| Formula | Case | Method | Remark | Result |
|---|---|---|---|---|
| clean (110) facet of W | reaction Mo(PhEt)2 → C16H19Mo* + H* (by C-H scission; Mo(PhEt)2 = bis(ethylbenzene)molybdenum) at a full inhibitor layer of butanethiol (bound by BuSH → C4H9S* + ½ H2; 6.1 per nm²), less one molecule per cell,, 1.48 nm² of surface per supercell | r²SCAN+rVV10 | not checked against measurements; an unconfirmed saddle; the reference layer relaxed to a lower form | activation barrier (from the adsorbed state) 1.68 eV |
| a-SiO₂ with an OH site density of 4.1 sites/nm² | reaction O-H* + Ru(EtCp)2 → O-Ru(EtCp)* + EtCpH (Ru(EtCp)2 = bis(ethylcyclopentadienyl)ruthenium) at a full inhibitor layer of phenylphosphonic acid (bound by PhPO3H2 + OH* → PC6H6O3* + H2O; 3.4 per nm²), less one molecule per cell,, lateral cell area 1.45 nm², under 10 Pa of gas | transition-state theory on optB88-vdW//r²SCAN+rVV10 | not checked against measurements; from a constrained structure, not a true saddle; one patch of a glass that a learned potential made; the slab has a lower form; with estimated vibrations | Arrhenius activation energy of the reaction from the adsorbed state (250 °C) 2.21 eV; log10 of the rate constant of the reaction from the adsorbed state in s⁻¹ (250 °C) -10.3; log10 of the reaction probability per collision (250 °C) -19.6 |
| clean (0001) facet of Ru | reaction [C5H14NSi]* + HfCp2Me2 → Me* + [C5H14NSi]Hf(C5H5)2Me* (HfCp2Me2 = bis(cyclopentadienyl)dimethylhafnium) at a full inhibitor layer of (dimethylamino)trimethylsilane (bound by SiMe3(NMe2) → SiC5H14N* + ½ H2; 1.9 per nm²), less one molecule per cell,, lateral cell area 1.57 nm², under 10 Pa of gas | transition-state theory on optB88-vdW//r²SCAN+rVV10 | not checked against measurements; from a constrained structure, not a true saddle; with estimated vibrations | log10 of the net rate per site in s⁻¹, ignoring competing reactions (150 °C) -14.5; log10 of the net rate per site in s⁻¹, ignoring competing reactions (250 °C) -12.4; log10 of the net rate per site in s⁻¹, ignoring competing reactions (350 °C) -11.9 |
| bare TiN(100) slab | bis(ethylcyclopentadienyl)ruthenium adsorbed on a full inhibitor layer of benzaldehyde (bound by benzaldehyde → benzaldehyde*; 2.2 per nm²), less one molecule per cell,, lateral cell area 1.78 nm², under 10 Pa of gas | transition-state theory on optB88-vdW//r²SCAN+rVV10 | not checked against measurements; with estimated vibrations | log10 of the equilibrium fractional coverage by the intact molecule, ignoring reactions (250 °C) 0.0 |
| a-HfO₂ with an OH site density of 6.7 sites/nm² | inhibitor layer of dichlorodimethylsilane (bound by SiMe2Cl2 + H* → SiC2H6Cl* + HCl), 1.19 nm² supercell, coverage of 0.8 molecules/nm² | r²SCAN+rVV10 | one patch of a glass that a learned potential made | fraction of the surface covered by the molecules' van der Waals spheres 0.24; diameter of the widest opening 9.0 Å; mean height of the molecules' top atoms above the surface 3.8 Å |
| β-Si3N4(0001) with 6.0 OH and 6.0 NH per nm² | reaction O-H* + MoCl5 → O-MoCl4* + HCl at a full inhibitor layer of bis(dimethylamino)dimethylsilane (bound by SiMe2(NMe2)2 + H* → SiC4H12N* + C2H7N; 2.0 per nm²), 1.50 nm² cell, gas at 10 Pa | transition-state theory on HSE06-D3(BJ)//r²SCAN+rVV10 | not checked against measurements; the slab has a lower form; with estimated vibrations | log10 of the net rate per site in s⁻¹, ignoring competing reactions (250 °C) -15.6; log10 of the net rate per site in s⁻¹, ignoring competing reactions (400 °C) -12.2; log10 of the net rate per site in s⁻¹, ignoring competing reactions (550 °C) -10.1 |
| a-Al₂O₃ with an OH site density of 7.2 sites/nm² | reaction O-H* + SiHCl3 → O-SiHCl2* + HCl, 1.11 nm² of surface per supercell | r²SCAN+rVV10 | not checked against measurements; one patch of a glass that a learned potential made; other bonds change too; the slab has a lower form | reaction energy (from the separated reactants to the adsorbed products) -1.46 eV |
| bare Cu(111) | reaction Hf(MeCp)2Me2 → C14H19Hf* + H* (by C-H scission; Hf(MeCp)2Me2 = dimethylbis(methylcyclopentadienyl)hafnium), 1.48 nm² cell | optB88-vdW//r²SCAN+rVV10 | r2SCAN+rVV10 missed its lab check on barriers | activation barrier (from the adsorbed state) 1.51 eV; transition-state energy (relative to the separated reactants) 0.49 eV |
| Cl/Si(100)-(2×1) at one Cl per dimer atom | reaction Hf(NEtMe)4 → Hf(NEtMe)3* + NEtMe* (opening one of the surface's Si-Si bonds; Hf(NEtMe)4 = tetrakis(ethylmethylamido)hafnium), 1.18 nm² of surface per supercell | rev-vdW-DF2//r²SCAN+rVV10 | r2SCAN+rVV10 missed its lab check on barriers; a higher saddle may lie on the way; a lower path may exist; crowded by its periodic images | transition-state energy (relative to the separated reactants) 2.44 eV |
| disordered RuO₂/Ru(0001) with 3.8 OH nm⁻², a stand-in for ruthenium's native oxide | reaction AlMe2(OiPr) → AlMe(OiPr)* + Me* (AlMe2(OiPr) = isopropoxodimethylaluminium), 1.57 nm² of surface per supercell | r²SCAN+rVV10 | this method missed its lab check on barriers; a higher saddle may lie on the way; a lower, reacted state exists; a structure isn't fully relaxed; one patch of a glass that a learned potential made; the adsorbed molecule has a nearly broken bond; the reference surface relaxed to a lower form | activation barrier (from the adsorbed state) 0.13 eV |